Calculations on rocksalt hafnium nitride with rev-vdW-DF2 (remark: without LO-TO splitting) yield a highest phonon wavenumber at q = 0 (without LO–TO splitting) of 501 cm^-1.
With rigid-ion Morse (force field), we obtain for Ba2ZrTiO6 [Fm-3m] (-0.5% uniaxial strain along [110]) a strain energy of 0.256 meV atom⁻¹ and a uniaxial stress (tension positive) of -1.206 GPa.